Computed values

compound & symmetry & system & method & remark & result & observed \\
\hline
ScRhCu4 & F-43m & Hf substituting for Sc, 1 in 4 & r²SCAN+SOC & - & energy of substitution 0.00 eV & - \\
(1 0 0)-oriented Ti8Si surface & I4/mmm & 4.3 Å film & PBEsol & - & electron work function 3.55 eV & - \\
Pd2Au3CuSn6 & P-3m1 & - & PET-OMat-S (machine-learned potential) & - & single-crystal elastic constant C44 31.72 GPa; VRH Poisson's ratio 0.382; speed of sound (longitudinal, polycrystalline) 3.272 km/s; transverse sound velocity vt of the polycrystalline aggregate 1.432 km/s; Debye temperature (elastic) 172.0 K & - \\
Ta3GeN & Cmcm & neutral germanium-on-nitrogen antisite (Ge_{N}), 30-atom cell & PBEsol & - & mean density of states in a window of roughly ±0.4 eV centred on EF 0.436 states/eV per atom & - \\
Ca2Pt2SiGe5 & Amm2 & - & MACE-MPA-0 (machine-learned potential) & - & compression modulus 78 GPa & - \\
(1 0 1)-oriented CaCu8As4 surface & I4/m & 3.6 Å film & r2SCAN & - & electron work function 4.63 eV & - \\
Ag2HgGeTeSSe2 & P1 & - & CAM-B3LYP & doubtful: it includes the strain energy of another functional's geometry & mixing energy relative to Ag2HgGeS2Se2 and Ag2HgGeTe2Se2 in the C2 structure 8.234 meV/atom & - \\
(0 0 1)-oriented IrNi2 surface & I4/mmm & 15.4 Å film & PBEsol & - & electron work function 4.96 eV & - \\
TiMoC & R3m & B substituting for C (site 2 of 2), 1 in 8 & PBEsol & - & mean density of states in a window of roughly ±0.4 eV centred on EF 0.751 states/eV per atom & - \\
cadmium telluride (CdTe) & Pnma & (1 1 0) surface, 7.9 Å film & PBEsol+D3(BJ) & - & EA 3.66 eV & CdTe (cubic, F-43m): electron affinity 4.28 eV \\
TaNbW2Co12 & P3m1 & neutral missing cobalt atom (V_{Co}) (next to 8 Co, 2 Nb, 1 Ta and 1 W), 48-atom cell & PBEsol & - & mean density of states in a window of roughly ±0.4 eV centred on EF 0.945 states/eV per atom; spin polarization ratio near the Fermi energy -1.29 %; cell spin magnetic moment 1.099 μB; maximum spin magnetic moment on a single atom 0.101 μB & - \\
Sc3RhCu2 & P-3m1 & - & PBEsol & without LO-TO splitting & highest-frequency Γ mode without LO–TO splitting 255 cm-1 & - \\